Relaxed structures from a DFT study of interstitial He at the ⟨100⟩ edge dislocation in W (Im-3m)

They can include metastable forms and reference structures, such as a clean host or a free molecule. Learned potentials proposed many of the starting structures, and made any amorphous part.

The defect in the dipole's cell (HeW588), relaxed in PBEsol with the first 382 atoms held:
589
Lattice="33.445 0 0 0.0809 31.2054 2.2307 0 0 8.9226" pbc="T T T"
W 2.45 0.112 2.232
W 5.795 0.27 2.232
W 12.425 0.322 2.232
W 9.115 0.389 2.233
W 30.802 2.045 2.232
W 0.664 2.185 2.232
W 3.999 2.333 2.232
W 14.274 2.309 2.232
W 7.396 2.539 2.232
W 10.779 2.627 2.232
W 22.636 4.068 2.231
W 25.859 4.076 2.231
W 19.402 4.161 2.232
W 29.096 4.163 2.231
W 16.137 4.323 2.232
W 32.348 4.284 2.231
W 2.171 4.414 2.232
W 12.809 4.541 2.233
W 5.481 4.56 2.232
W 8.957 4.834 2.232
W 21.084 6.326 2.231
W 24.266 6.288 2.231
W 27.449 6.329 2.231
W 17.896 6.437 2.232
W 30.641 6.422 2.231
W 0.392 6.541 2.232
W 14.69 6.59 2.232
W 3.595 6.667 2.232
W 11.393 6.681 2.233
W 6.807 6.814 2.232
W 22.718 8.534 2.231
W 25.854 8.534 2.232
W 19.59 8.608 2.232
W 28.993 8.598 2.231
W 16.487 8.743 2.232
W 32.126 8.707 2.232
W 1.792 8.837 2.232
W 13.454 8.913 2.232
W 4.85 8.987 2.232
W 7.802 9.185 2.233
W 10.563 9.183 2.232
W 21.205 10.814 2.231
W 24.3 10.77 2.231
W 27.401 10.803 2.231
W 18.135 10.932 2.232
W 30.495 10.9 2.231
W 0.12 11.032 2.232
W 15.109 11.109 2.232
W 3.159 11.185 2.232
W 12.132 11.34 2.232
W 6.156 11.366 2.233
W 9.147 11.52 2.232
W 22.769 13.034 2.231
W 25.846 13.027 2.231
W 19.71 13.134 2.232
W 28.918 13.105 2.231
W 31.969 13.237 2.232
W 16.683 13.304 2.232
W 1.557 13.392 2.232
W 13.679 13.516 2.232
W 4.576 13.559 2.232
W 7.603 13.698 2.233
W 10.657 13.694 2.232
W 30.408 15.446 2.232
W 33.437 15.603 2.232
W 15.21 15.702 2.232
W 3.022 15.76 2.233
W 6.063 15.893 2.233
W 9.124 15.944 2.233
W 12.184 15.875 2.233
W 1.46 17.969 2.232
W 4.512 18.101 2.233
W 13.72 18.072 2.232
W 7.584 18.179 2.233
W 10.661 18.172 2.233
W 2.935 20.306 2.233
W 6.028 20.403 2.233
W 9.13 20.437 2.233
W 12.224 20.392 2.233
W 1.303 22.499 2.233
W 4.436 22.608 2.233
W 7.576 22.673 2.232
W 10.712 22.672 2.233
W 2.789 24.784 2.233
W 5.981 24.877 2.233
W 9.164 24.918 2.233
W 12.345 24.88 2.233
W 1.082 26.922 2.233
W 4.334 27.044 2.233
W 7.571 27.131 2.233
W 10.794 27.138 2.233
W 2.628 29.161 2.232
W 5.926 29.295 2.233
W 12.462 29.318 2.232
W 9.198 29.371 2.233
W 0.782 0.036 4.463
W 4.119 0.189 4.463
W 14.101 0.205 4.463
W 7.46 0.346 4.463
W 10.766 0.388 4.463
W 32.454 2.115 4.462
W 15.971 2.182 4.463
W 2.324 2.257 4.463
W 5.684 2.424 4.463
W 12.457 2.529 4.462
W 9.075 2.605 4.463
W 21.022 4.102 4.462
W 24.245 4.059 4.462
W 27.475 4.113 4.462
W 17.77 4.238 4.462
W 30.719 4.221 4.462
W 0.532 4.348 4.462
W 14.488 4.428 4.463
W 3.808 4.481 4.462
W 7.179 4.674 4.463
W 10.594 4.912 4.462
W 22.674 6.297 4.462
W 25.855 6.3 4.462
W 19.489 6.374 4.462
W 29.042 6.37 4.462
W 16.29 6.512 4.463
W 32.237 6.48 4.462
W 1.988 6.603 4.462
W 5.187 6.731 4.463
W 13.061 6.655 4.463
W 8.479 6.904 4.462
W 24.284 8.525 4.462
W 21.151 8.563 4.462
W 27.423 8.559 4.462
W 30.56 8.65 4.462
W 18.032 8.67 4.462
W 0.24 8.77 4.463
W 14.951 8.826 4.463
W 3.329 8.908 4.463
W 11.968 9.009 4.462
W 6.335 9.067 4.464
W 9.197 9.36 4.463
W 22.75 10.782 4.462
W 25.85 10.777 4.462
W 28.95 10.845 4.462
W 19.666 10.865 4.462
W 16.614 11.014 4.463
W 32.033 10.962 4.462
W 1.644 11.107 4.463
W 13.614 11.212 4.463
W 4.661 11.273 4.463
W 7.637 11.475 4.463
W 10.658 11.481 4.463
W 24.307 13.019 4.462
W 21.236 13.073 4.462
W 27.384 13.057 4.462
W 18.192 13.211 4.462
W 30.446 13.166 4.462
W 0.043 13.313 4.463
W 15.179 13.408 4.463
W 3.068 13.475 4.463
W 6.085 13.639 4.463
W 12.176 13.619 4.463
W 9.13 13.722 4.463
W 31.923 15.524 4.463
W 1.507 15.683 4.463
W 4.54 15.831 4.463
W 13.7 15.797 4.463
W 7.59 15.933 4.464
W 10.656 15.926 4.463
W 33.387 17.894 4.463
W 2.984 18.04 4.463
W 12.194 18.133 4.463
W 6.046 18.15 4.464
W 9.123 18.187 4.464
W 1.396 20.244 4.463
W 4.48 20.361 4.463
W 7.579 20.429 4.463
W 10.68 20.424 4.464
W 2.869 22.557 4.463
W 6.007 22.647 4.463
W 12.279 22.643 4.463
W 9.146 22.681 4.463
W 1.193 24.726 4.463
W 4.387 24.836 4.464
W 7.574 24.906 4.463
W 10.756 24.91 4.463
W 2.711 26.986 4.463
W 5.955 27.093 4.463
W 9.185 27.148 4.463
W 12.408 27.104 4.463
W 0.975 29.091 4.463
W 4.28 29.231 4.463
W 7.566 29.345 4.463
W 10.829 29.363 4.463
W 32.647 31.17 4.463
W 2.45 0.112 6.693
W 5.795 0.27 6.694
W 12.425 0.322 6.694
W 9.115 0.389 6.694
W 30.802 2.045 6.693
W 0.664 2.185 6.693
W 3.999 2.333 6.693
W 14.274 2.309 6.694
W 7.396 2.539 6.694
W 10.779 2.627 6.694
W 22.636 4.068 6.693
W 25.859 4.076 6.693
W 19.402 4.161 6.693
W 29.096 4.163 6.693
W 16.137 4.323 6.693
W 32.348 4.284 6.693
W 2.171 4.414 6.693
W 12.809 4.541 6.694
W 5.481 4.56 6.694
W 8.957 4.834 6.694
W 21.084 6.326 6.693
W 24.266 6.288 6.693
W 27.449 6.329 6.693
W 17.896 6.437 6.693
W 30.641 6.422 6.693
W 0.392 6.541 6.693
W 14.69 6.59 6.693
W 3.595 6.667 6.693
W 11.393 6.681 6.694
W 6.807 6.814 6.693
W 22.718 8.534 6.693
W 25.854 8.534 6.693
W 19.59 8.608 6.693
W 28.993 8.598 6.693
W 16.487 8.743 6.693
W 32.126 8.707 6.693
W 1.792 8.837 6.693
W 13.454 8.913 6.693
W 4.85 8.987 6.694
W 7.802 9.185 6.694
W 10.563 9.183 6.694
W 21.205 10.814 6.693
W 24.3 10.77 6.692
W 27.401 10.803 6.693
W 18.135 10.932 6.693
W 30.495 10.9 6.693
W 0.12 11.032 6.693
W 15.109 11.109 6.693
W 3.159 11.185 6.693
W 12.132 11.34 6.693
W 6.156 11.366 6.694
W 9.147 11.52 6.694
W 22.769 13.034 6.693
W 25.846 13.027 6.693
W 19.71 13.134 6.693
W 28.918 13.105 6.693
W 31.969 13.237 6.693
W 16.683 13.304 6.693
W 1.557 13.392 6.693
W 13.679 13.516 6.694
W 4.576 13.559 6.694
W 7.603 13.698 6.694
W 10.657 13.694 6.694
W 30.408 15.446 6.693
W 33.437 15.603 6.694
W 15.21 15.702 6.693
W 3.022 15.76 6.694
W 6.063 15.893 6.694
W 9.124 15.944 6.694
W 12.184 15.875 6.694
W 1.46 17.969 6.694
W 4.512 18.101 6.694
W 13.72 18.072 6.694
W 7.584 18.179 6.694
W 10.661 18.172 6.694
W 2.935 20.306 6.694
W 6.028 20.403 6.694
W 9.13 20.437 6.694
W 12.224 20.392 6.694
W 1.303 22.499 6.694
W 4.436 22.608 6.694
W 7.576 22.673 6.694
W 10.712 22.672 6.694
W 2.789 24.784 6.694
W 5.981 24.877 6.694
W 9.164 24.918 6.694
W 12.345 24.88 6.694
W 1.082 26.922 6.694
W 4.334 27.044 6.694
W 7.571 27.131 6.694
W 10.794 27.138 6.694
W 2.628 29.161 6.694
W 5.926 29.295 6.694
W 12.462 29.318 6.694
W 9.198 29.371 6.694
W 0.782 0.036 8.924
W 4.119 0.189 8.924
W 14.101 0.205 8.925
W 7.46 0.346 8.925
W 10.766 0.388 8.925
W 32.454 2.115 8.924
W 15.971 2.182 8.924
W 2.324 2.257 8.924
W 5.684 2.424 8.925
W 12.457 2.529 8.924
W 9.075 2.605 8.925
W 21.022 4.102 8.924
W 24.245 4.059 8.924
W 27.475 4.113 8.924
W 17.77 4.238 8.924
W 30.719 4.221 8.924
W 0.532 4.348 8.924
W 14.488 4.428 8.925
W 3.808 4.481 8.924
W 7.179 4.674 8.924
W 10.594 4.912 8.924
W 22.674 6.297 8.924
W 25.855 6.3 8.924
W 19.489 6.374 8.924
W 29.042 6.37 8.923
W 16.29 6.512 8.924
W 32.237 6.48 8.924
W 1.988 6.603 8.924
W 5.187 6.731 8.925
W 13.061 6.655 8.925
W 8.479 6.904 8.924
W 24.284 8.525 8.924
W 21.151 8.563 8.924
W 27.423 8.559 8.924
W 30.56 8.65 8.924
W 18.032 8.67 8.924
W 0.24 8.77 8.924
W 14.951 8.826 8.924
W 3.329 8.908 8.924
W 11.968 9.009 8.924
W 6.335 9.067 8.925
W 9.196 9.36 8.925
W 22.75 10.782 8.924
W 25.85 10.777 8.924
W 28.95 10.845 8.924
W 19.666 10.865 8.924
W 16.614 11.014 8.925
W 32.033 10.962 8.924
W 1.644 11.107 8.925
W 13.614 11.212 8.924
W 4.661 11.273 8.925
W 7.637 11.475 8.925
W 10.658 11.481 8.925
W 24.307 13.019 8.924
W 21.236 13.073 8.924
W 27.384 13.057 8.924
W 18.192 13.211 8.924
W 30.446 13.166 8.924
W 0.043 13.313 8.925
W 15.179 13.408 8.924
W 3.068 13.475 8.924
W 6.085 13.639 8.925
W 12.176 13.619 8.925
W 9.13 13.722 8.925
W 31.923 15.524 8.924
W 1.507 15.683 8.924
W 4.54 15.831 8.924
W 13.7 15.797 8.924
W 7.59 15.933 8.924
W 10.656 15.926 8.924
W 33.387 17.894 8.923
W 2.984 18.04 8.924
W 12.194 18.133 8.924
W 6.046 18.15 8.924
W 9.123 18.187 8.924
W 1.396 20.244 8.924
W 4.48 20.361 8.924
W 7.579 20.429 8.924
W 10.68 20.424 8.924
W 2.869 22.557 8.924
W 6.007 22.647 8.924
W 12.279 22.643 8.924
W 9.146 22.681 8.924
W 1.193 24.726 8.924
W 4.387 24.836 8.924
W 7.574 24.906 8.924
W 10.756 24.91 8.924
W 2.711 26.986 8.924
W 5.955 27.093 8.924
W 9.185 27.148 8.924
W 12.408 27.104 8.924
W 0.975 29.091 8.924
W 4.28 29.231 8.924
W 7.566 29.345 8.924
W 10.829 29.363 8.924
W 32.647 31.17 8.924
W 15.821 0.062 2.232
W 24.237 1.838 2.231
W 20.967 1.902 2.232
W 27.504 1.908 2.231
W 17.653 2.072 2.232
W 21.247 15.328 2.231
W 24.308 15.261 2.231
W 27.368 15.314 2.231
W 18.219 15.499 2.232
W 22.775 17.506 2.23
W 25.83 17.51 2.232
W 28.854 17.649 2.231
W 19.748 17.679 2.231
W 31.873 17.815 2.232
W 16.745 17.898 2.231
W 24.288 19.681 2.229
W 21.292 19.843 2.233
W 27.275 19.846 2.231
W 30.272 20.022 2.232
W 18.313 20.086 2.231
W 33.31 20.174 2.232
W 15.29 20.273 2.232
W 22.856 21.983 2.235
W 25.631 22.035 2.224
W 28.584 22.222 2.231
W 19.963 22.273 2.231
W 31.64 22.37 2.232
W 16.934 22.46 2.232
W 13.837 22.599 2.232
W 21.966 24.434 2.163
W 26.637 24.409 2.226
W 29.843 24.541 2.23
W 18.73 24.61 2.234
W 33.04 24.666 2.232
W 15.533 24.771 2.231
W 24.252 26.336 2.247
W 20.658 26.647 2.223
W 27.97 26.653 2.23
W 31.262 26.795 2.232
W 17.307 26.882 2.233
W 14.03 27.047 2.232
W 22.621 28.637 2.22
W 25.991 28.635 2.234
W 19.174 28.899 2.231
W 29.435 28.877 2.231
W 32.765 29.023 2.232
W 15.777 29.137 2.232
W 24.311 30.819 2.231
W 20.992 30.916 2.231
W 27.624 30.925 2.231
W 17.606 31.144 2.231
W 30.978 31.097 2.231
W 22.604 1.853 4.462
W 25.866 1.857 4.462
W 19.313 1.977 4.463
W 29.147 1.973 4.463
W 22.775 15.277 4.462
W 25.841 15.272 4.462
W 19.729 15.404 4.462
W 28.89 15.376 4.462
W 16.713 15.6 4.462
W 24.302 17.48 4.462
W 21.253 17.575 4.462
W 27.347 17.567 4.462
W 30.363 17.733 4.462
W 18.247 17.79 4.462
W 15.236 17.993 4.462
W 22.774 19.705 4.462
W 25.795 19.733 4.462
W 28.771 19.934 4.462
W 19.805 19.972 4.462
W 31.787 20.101 4.462
W 16.808 20.188 4.462
W 13.761 20.341 4.463
W 24.254 21.819 4.462
W 21.442 22.132 4.463
W 27.106 22.143 4.462
W 30.107 22.299 4.463
W 18.464 22.369 4.462
W 33.192 22.437 4.463
W 15.392 22.538 4.463
He 23.322 24.167 4.462
W 25.105 24.304 4.462
W 20.351 24.507 4.462
W 28.267 24.477 4.462
W 31.449 24.605 4.463
W 17.141 24.695 4.463
W 13.941 24.835 4.463
W 22.479 26.487 4.463
W 26.3 26.556 4.462
W 29.631 26.73 4.463
W 18.982 26.774 4.462
W 32.901 26.86 4.463
W 15.669 26.969 4.463
W 24.31 28.588 4.462
W 20.924 28.743 4.462
W 27.755 28.788 4.463
W 17.471 29.024 4.462
W 31.109 28.954 4.463
W 14.114 29.237 4.463
W 22.658 30.844 4.462
W 25.964 30.848 4.462
W 19.311 31.023 4.462
W 29.308 31.018 4.463
W 15.821 0.063 6.694
W 24.236 1.839 6.693
W 20.966 1.901 6.693
W 27.504 1.908 6.693
W 17.653 2.072 6.693
W 21.247 15.327 6.693
W 24.308 15.261 6.693
W 27.368 15.313 6.693
W 18.219 15.499 6.693
W 22.775 17.506 6.694
W 25.83 17.51 6.692
W 28.854 17.649 6.694
W 19.748 17.679 6.693
W 31.872 17.815 6.693
W 16.745 17.898 6.693
W 24.288 19.681 6.695
W 21.292 19.843 6.692
W 27.275 19.846 6.693
W 30.272 20.022 6.693
W 18.313 20.086 6.693
W 33.31 20.174 6.693
W 15.29 20.273 6.693
W 22.856 21.983 6.689
W 25.631 22.034 6.699
W 28.584 22.222 6.694
W 19.962 22.273 6.694
W 31.64 22.37 6.694
W 16.934 22.46 6.693
W 13.837 22.599 6.694
W 26.636 24.409 6.699
W 29.843 24.541 6.696
W 18.73 24.61 6.691
W 33.04 24.666 6.694
W 15.533 24.771 6.694
W 24.255 26.337 6.677
W 20.658 26.647 6.701
W 27.969 26.653 6.695
W 31.262 26.795 6.694
W 17.307 26.882 6.692
W 14.03 27.047 6.693
W 22.621 28.637 6.705
W 25.991 28.635 6.69
W 19.174 28.899 6.694
W 29.435 28.877 6.695
W 32.766 29.023 6.694
W 15.777 29.137 6.693
W 24.311 30.819 6.693
W 20.992 30.916 6.694
W 27.624 30.925 6.694
W 17.607 31.144 6.694
W 30.978 31.097 6.694
W 21.966 24.435 6.76
W 22.604 1.852 8.924
W 25.866 1.857 8.923
W 19.313 1.977 8.923
W 29.147 1.973 8.924
W 22.775 15.277 8.923
W 25.842 15.274 8.923
W 19.73 15.405 8.923
W 28.89 15.376 8.924
W 16.714 15.6 8.924
W 24.303 17.483 8.923
W 21.255 17.578 8.923
W 27.345 17.571 8.923
W 30.362 17.733 8.924
W 18.247 17.79 8.923
W 15.236 17.993 8.924
W 22.777 19.718 8.924
W 25.792 19.742 8.923
W 28.77 19.937 8.924
W 19.808 19.974 8.923
W 31.786 20.1 8.924
W 16.809 20.188 8.923
W 13.761 20.341 8.924
W 24.229 21.87 8.923
W 21.447 22.144 8.924
W 27.096 22.149 8.923
W 30.103 22.3 8.924
W 18.466 22.367 8.924
W 33.191 22.437 8.924
W 15.393 22.537 8.924
W 24.938 24.352 8.924
W 20.351 24.511 8.923
W 28.247 24.481 8.923
W 31.446 24.605 8.924
W 17.14 24.694 8.924
W 13.94 24.835 8.924
W 22.641 26.416 8.924
W 26.257 26.543 8.924
W 29.629 26.73 8.924
W 18.973 26.776 8.924
W 32.9 26.859 8.924
W 15.668 26.969 8.924
W 24.32 28.592 8.924
W 20.936 28.728 8.924
W 27.743 28.781 8.924
W 17.469 29.024 8.924
W 31.108 28.953 8.924
W 14.114 29.237 8.924
W 22.657 30.848 8.924
W 25.963 30.85 8.923
W 19.316 31.018 8.924
W 29.305 31.015 8.924
